Computed values

1. monoclinic CaFeOS (#4): r2SCAN ⟨d_NN⟩ (S site, 2-fold coordination) 2.431 Å